* F⁻-induced scission of the Si-Br bond of the halogen-etched Si model cluster Si(SiH3)3-Br in water, 6 additional explicit H₂O, etchant at 1 mol L⁻¹, associative reaction path: LC-ωPBE-D3(BJ)/SMD//B3LYP-D4 (remark: this method missed its lab check; the change with temperature is unreliable; rough, as its top isn't a saddle) log10 k (Eyring, per bond, k in s⁻¹, 80 °C, 1 M etchant) 7.5
* aqueous reaction of water with the SiGe model cluster SiF3-Ge(SiH3)3 that breaks the Si–Ge bond, extra explicit H2O: 3, medium: pure water, mechanism: associative: r2SCAN-D4/SMD//B3LYP-D4 (remark: this method missed its lab check; the change with temperature is unreliable; ωB97M-V's barriers for Ge and SiGe are far above those from measured etch rates) log10(k_Eyring/s⁻¹) per bond at 80 °C in pure water 4.3, log10(k_Eyring/s⁻¹) per bond at 160 °C in pure water 4.6
* Si–O scission in SiO2 by F⁻(aq) with NH4⁺(aq) (cluster model: Si(OSiH3)(OH)2-OH), extra explicit H2O: 3, etchant: 1 mol/L, preassociated, mechanism: associative: ωB97M-V/C-PCM//B3LYP-D4 (remark: this method missed its lab check; the change with temperature is unreliable) log10 of the Eyring rate constant per bond (s⁻¹) at 80 °C and 1 M preassociated etchant 3.9
* aqueous cleavage of the Si-O bond of Si(OH)2-O in the ring Si(OH)2O(SiH2O)3 (a cluster model of SiO2) by two HF, extra explicit H2O: 3, etchant: 1 mol/L, preassociated, mechanism: associative: LC-ωPBE-D3(BJ)/SMD//B3LYP-D4 (remark: this method missed its lab check; the change with temperature is unreliable) log10 of the Eyring rate constant per bond (s⁻¹) at 80 °C and 1 M preassociated etchant 2.8
* wet chemical oxidation of the Ge-Si bond in SiGe (cluster model Ge(SiH3)(OH)2-SiH3) by aqueous H2O2, +1 explicit H2O, [etchant] = 1 M, multi-step oxidation mechanism: DLPNO-CCSD(T)/CBS//B3LYP-D4 plus ωB97M-V/SMD solvation (remark: this method missed its lab check; ωB97M-V's barriers for Ge and SiGe are far above those from measured etch rates) log10 k (Eyring, per bond, k in s⁻¹, 25 °C, 1 M etchant) -4.9
* aqueous cleavage of the Si-C bond of SiF3-C≡CH (a cluster model of a low-k film, as made or after a plasma) by OH⁻, 3 additional explicit H₂O, etchant at 1 mol L⁻¹, associative reaction path: r2SCAN-D4/SMD//B3LYP-D4 (remark: this method missed its lab check; the change with temperature is unreliable) log10 k (Eyring, per bond, k in s⁻¹, 80 °C, 1 M etchant) 1.1
* aqueous reaction of water with the SiO2 model cluster Si(OH)2F-OSi(OH)3 that breaks the Si–O bond, extra explicit H2O: 2, medium: pure water, mechanism: associative: ωB97M-V/C-PCM//B3LYP-D4 (remark: this method missed its lab check; the change with temperature is unreliable) log10(k_Eyring/s⁻¹) per bond at 80 °C in pure water 2.0, log10(k_Eyring/s⁻¹) per bond at 160 °C in pure water 2.0
* the aqueous cleavage of the Si-N bond of Si(NH2)F2-NHSiH3 (a cluster model of silicon nitride) by H2PO4⁻, 3 further explicit waters, etchant at 1 mol/L, associative path: LC-ωPBE-D3(BJ)/SMD//B3LYP-D4 (remark: this method missed its lab check; the change with temperature is unreliable; probably overstates the barrier, as another protonated group would leave first; ωB97M-V's Si-N barriers are far below those from measured etch rates) log10 k (Eyring, per bond, k in s⁻¹, 80 °C, 1 M etchant) 6.9, log10 k (Eyring, per bond, k in s⁻¹, 160 °C, 1 M etchant) 6.4
* aqueous cleavage of the Si-N bond of Si(OPO(OH)2)(OH)2-NHSiH3 (a cluster model of nitride in phosphoric acid) by OH⁻ with N(CH3)4⁺, extra explicit H2O: 3, etchant: 1 mol/L, preassociated, mechanism: associative: PBE0-D3(BJ)/SMD//B3LYP-D4 (remark: this method missed its lab check; the change with temperature is unreliable; ωB97M-V's Si-N barriers are far below those from measured etch rates) log10 of the Eyring rate constant per bond (s⁻¹) at 80 °C and 1 M preassociated etchant 3.1
* aqueous oxidation of the Si-Sb bond of SiH2(OH)-SbH2 (a cluster model of antimony-doped silicon) by ClO⁻, 3 extra explicit waters, c(etchant) = 1 mol/L, oxidation in one step: DLPNO-CCSD(T)/CBS//B3LYP-D4 plus ωB97M-V/SMD solvation (remark: this method missed its lab check; the change with temperature is unreliable; only the oxidant's O transfer was searched, and its Cl transfer may be much faster) log10 k (Eyring, per bond, k in s⁻¹, 80 °C, 1 M etchant) 5.8
* breaking of the Ge-Si bond in a cluster model of SiGe, Ge(SiH3)(OH)2-SiH3, on reaction with OH⁻ in the aqueous phase, 2 additional explicit H₂O, etchant at 1 mol L⁻¹, associative reaction path: PBE0-D3(BJ)/SMD//B3LYP-D4 (remark: this method missed its lab check; the change with temperature is unreliable; ωB97M-V's barriers for Ge and SiGe are far above those from measured etch rates) log10 k (Eyring, per bond, k in s⁻¹, 80 °C, 1 M etchant) 2.4
* solution-phase oxidation of the Ge-Ge linkage of Ge(SiH3)2(OH)-GeH3 (a molecular cluster representing SiGe) by CH3C(O)OOH in water, 3 extra explicit waters, c(etchant) = 1 mol/L, oxidation in one step: ωB97M-V/C-PCM//B3LYP-D4 (remark: this method missed its lab check; the change with temperature is unreliable; ωB97M-V's barriers for Ge and SiGe are far above those from measured etch rates) log10 k (Eyring, per bond, k in s⁻¹, 80 °C, 1 M etchant) -7.6
* the aqueous cleavage of the Si-N bond of SiF3-N(CH3)SiH3 (a cluster model of SiCN) by HF2⁻, 3 further explicit waters, etchant at 1 mol/L, associative path: ωB97M-V/C-PCM//B3LYP-D4 (remark: this method missed its lab check; the change with temperature is unreliable; ωB97M-V's Si-N barriers are far below those from measured etch rates) log10 k (Eyring, per bond, k in s⁻¹, 80 °C, 1 M etchant) 6.5
* HF-induced Si–Si bond scission in the silicon model cluster SiH2(SiH3)–SiH3 in the aqueous phase, 1 further explicit water, etchant at 1 mol/L, associative path: r2SCAN-D4/SMD//B3LYP-D4 (remark: this method missed its lab check; the change with temperature is unreliable) log10 k (Eyring, per bond, k in s⁻¹, 80 °C, 1 M etchant) -10.4
* reaction in which HF2⁻ cleaves the Ge–N bond of GeF3-NH2, a model fragment of an oxidised germanium nitride surface, in an aqueous medium, 3 additional explicit H₂O, etchant at 1 mol L⁻¹, associative reaction path: LC-ωPBE-D3(BJ)/SMD//B3LYP-D4 (remark: this method missed its lab check; the change with temperature is unreliable; another path, with a much lower barrier, may be taken instead) log10 k (Eyring, per bond, k in s⁻¹, 80 °C, 1 M etchant) 2.4
* aqueous cleavage of the Ge-Ge bond of Ge(OH)2-Ge on an edge of a ten-atom cage cut from germanium and capped with H, as on a (100) face (a cluster model of germanium) by OH⁻, 3 additional explicit H₂O, etchant at 1 mol L⁻¹, associative reaction path: LC-ωPBE-D3(BJ)/SMD//B3LYP-D4 (remark: this method missed its lab check; the change with temperature is unreliable; ωB97M-V's barriers for Ge and SiGe are far above those from measured etch rates) log10 k (Eyring, per bond, k in s⁻¹, 80 °C, 1 M etchant) -2.0
* aqueous-phase hydrolysis of the Al-N linkage by H3O⁺ in the Al(OH)F(H2O)-NHAl(OH)2(H2O) cluster representing AlN, hydrolysis in 1 M etchant with 3 extra explicit solvent waters: LC-ωPBE-D3(BJ)/SMD//B3LYP-D4 (remark: this method missed its lab check; the change with temperature is unreliable; the metal has fewer neighbors than in many solids, so may react far more easily than its film; the metal may hold too few waters; ωB97M-V's barriers on metals are below measured ones; forms with a further bridge, which can be much lower, were left out) log10 k (Eyring, per bond, k in s⁻¹, 80 °C, 1 M etchant) 1.7, log10 k (Eyring, per bond, k in s⁻¹, 160 °C, 1 M etchant) 3.7
* the aqueous oxidation of the Si-Si bond of SiF3-Si(GeH3)3 (a cluster model of SiGe) by peracetic acid, 3 further explicit waters, etchant at 1 mol/L, multistep oxidation: LC-ωPBE-D3(BJ)/SMD//B3LYP-D4 (remark: this method missed its lab check; the change with temperature is unreliable) log10 k (Eyring, per bond, k in s⁻¹, 80 °C, 1 M etchant) 1.8
* Si–O bond-breaking reaction of the HF2⁻ anion with the silylated oxide or low-κ film model cluster Si(OH)3-OSi(CH3)3 in water, 3 additional explicit H₂O, etchant at 1 mol L⁻¹, associative reaction path: LC-ωPBE-D3(BJ)/SMD//B3LYP-D4 (remark: this method missed its lab check; the change with temperature is unreliable) log10 k (Eyring, per bond, k in s⁻¹, 80 °C, 1 M etchant) -1.8
* Hf-O bond breaking by HF(aq) plus H3O⁺(aq) in HfO2 modeled as a HfF3-OHf(OH)3 cluster, 3 additional explicit water molecules, 1 M preassociated etchant, incoming ligand binds to the metal first: LC-ωPBE-D3(BJ)/SMD//B3LYP-D4 (remark: this method missed its lab check; the change with temperature is unreliable; the metal has fewer neighbors than in many solids, so may react far more easily than its film; the metal may hold too few waters; ωB97M-V's barriers on metals are below measured ones; forms with a further bridge, which can be much lower, were left out) log10 of the Eyring rate constant per bond (s⁻¹) at 80 °C and 1 M preassociated etchant 5.8
* Hf–O bond cleavage in Hf(OH)3-OHf(OH)3 (a cluster model of HfO2) by HF in aqueous solution, explicit solvation by 6 further H2O, 1 mol dm⁻³ etchant, mechanism in which the metal first coordinates the new ligand: LC-ωPBE-D3(BJ)/SMD//B3LYP-D4 (remark: this method missed its lab check; the change with temperature is unreliable; the metal has fewer neighbors than in many solids, so may react far more easily than its film; the metal may hold too few waters; ωB97M-V's barriers on metals are below measured ones; forms with a further bridge, which can be much lower, were left out) log10 k (Eyring, per bond, k in s⁻¹, 80 °C, 1 M etchant) 4.7
* aqueous-phase rupture of the Si-H bond of the Si model SiH2(SiH3)-H by HF2⁻ accompanied by NH4⁺, extra explicit H2O: 3, etchant: 1 mol/L, preassociated, mechanism: associative: PBE0-D3(BJ)/SMD//B3LYP-D4 (remark: this method missed its lab check; the change with temperature is unreliable) log10 of the Eyring rate constant per bond (s⁻¹) at 80 °C and 1 M preassociated etchant 0.9
* H3PO4-assisted hydrolysis of the Si-Br bond of Si(SiH3)3-Br (cluster model of halogen-etched Si) in water, 3 additional explicit H₂O, etchant at 1 mol L⁻¹, associative reaction path: ωB97M-V/C-PCM//B3LYP-D4 (remark: this method missed its lab check; the change with temperature is unreliable; another of the molecules may react from a side branch more easily; rough, as its top isn't a saddle) log10 k (Eyring, per bond, k in s⁻¹, 80 °C, 1 M etchant) 6.0, log10 k (Eyring, per bond, k in s⁻¹, 160 °C, 1 M etchant) 5.2
* Si-H bond of Si(OSiH3)(SiH3)2-H, a cluster model of silicon's native oxide, cleaved in water by OH⁻ with N(CH3)4⁺, extra explicit H2O: 3, etchant: 1 mol/L, preassociated, mechanism: associative: r2SCAN-D4/SMD//B3LYP-D4 (remark: this method missed its lab check; the change with temperature is unreliable; rough, as its top isn't a saddle) log10 of the Eyring rate constant per bond (s⁻¹) at 80 °C and 1 M preassociated etchant 6.5